Calculated properties

formula & system & functional & remark & transition level below conduction band (+1/-1) [eV] \\
\hline
one F atom replacing one O atom in a-InGaZnO4 & O site with Zn–O = 1.96 Å and In–O = 2.03, 2.08 Å before defect formation & HISS & a learned potential made the glass; not checked against measurements; one site in one model; the ion has left its site, so it's more like an interstitial near a neutral vacancy; includes a lasting rearrangement of the glass & 0.33 \\